First-principles data

r²SCAN+SOC gives ordered TaGe0.25Si1.75 (P4mm, tetragonal) a volume of 15 Å³/atom.
DFT (LDA) gives Al4Ni3Fe (P4/mmm, tetragonal) (ε_biax = +1.2% in the (100) plane) a density of states within about 0.2 eV of the Fermi level of 0.591 states/eV per atom.
PBEsol+D3 gives Mg3HgTe4 (P-43m) a calculated band gap of 1.4 eV.
DFT (LDA) predicts that Pd2HfP2 (P-3m1, trigonal) has a density of states within about 0.2 eV of the Fermi level of 0.591 states/eV per atom.
DFT-PBEsol gives ordered Co2Si0.25Ge0.75 (Pm-3m, cubic) a volume of 13 Å³/atom.
DFT-PBEsol gives ZrMg2GeN4 (Pmn21, orthorhombic) a mean electron mass of 0.93 m_e.
Hartree-Fock predicts that NbCaNO2 (P4mm, tetragonal) has a volume of 14 Å³/atom.
PBEsol+D3(BJ) gives ordered Cd0.5Hg0.5Sb2S4 (C2/m, monoclinic) (remark: doubtful: it includes the strain energy of another functional's geometry) an energy of formation of -0.4 eV/atom.
DFT-HSE06 predicts that InZnCsBr2Cl4 (C2, monoclinic) has a calculated band gap of 4.6 eV.
PBEsol+DMFT predicts that MnCaCl6 (C2, monoclinic) has a largest lasting moment of a d shell in the paramagnet of 3.233 μB and a largest instantaneous moment of a d shell of 3.442 μB.
DFT-HSE06 gives ordered In0.5Al0.5Se0.25Te0.75 (P3m1, trigonal) a calculated smallest direct gap of 0.829 eV.
DFT (LDA) predicts that Pb3SnO8 (Pm, monoclinic) has a density of states within about 0.4 eV of the Fermi level of 0.482 states/eV per atom.
GAM gives ordered PbSe0.5S0.5 (C2/m, monoclinic) (remark: doubtful) a hole mass (harmonic mean over directions) of 0.203 m_e.
optB88-vdW gives HgGeCl6 (R-3) a hole mass (harmonic mean over directions) of 1.631 m_e, a shear modulus (Hill average) of 9.47 GPa, a Young's modulus (Hill average) of 26.00 GPa, an elastic constant C11 of 47.64 GPa and an elastic constant C12 of 27.25 GPa.
DFT (LDA) predicts that CaWO4 (P2/c) has an energy of formation of -3.0 eV/atom. In experiments on CaWO4 (I41/a), the formation enthalpy is -392.5 kcal/mol (298 K).
r²SCAN-L gives Zn3Te2O (Cmc21) (remark: doubtful: it includes the strain energy of another functional's geometry) an energy of formation of -0.8 eV/atom.